Al3GaAs4 (space group #215); PBEsol; compression modulus 72 GPa
TaMoSe3Te (space group #25); rVV10; compression modulus 43 GPa
BaPdSn (space group #198); PBEsol; compression modulus 51 GPa
Nb2SnPb3 (space group Fdd2); r2SCAN; compression modulus 93 GPa
Hg3ZnSe4 (space group #121); PBEsol; compression modulus 55 GPa
Mg3WO6 (space group #148); PBEsol; compression modulus 140 GPa
Mo5Ir4Ni (space group #123); SevenNet-0 (machine-learned potential); compression modulus 289 GPa
Co7Ni (space group Fm-3m); PBEsol; compression modulus 236 GPa
La4PdPtN4 (space group #65); PBEsol; compression modulus 125 GPa
CaThBr6 (space group Pmma); r2SCAN+D3(BJ); compression modulus 25 GPa
Sr2Ca2MgZn3 (space group Fmmm); MACE-MPA-0 (machine-learned potential); compression modulus 24 GPa
KNbO3 (space group #221); vdW-DF-cx; compression modulus 185 GPa; vs lab value: KNbO3 (orthorhombic, Amm2): bulk modulus = 143 GPa (300 K, isothermal, Murnaghan fit up to 12 GPa, X-ray diffraction under pressure)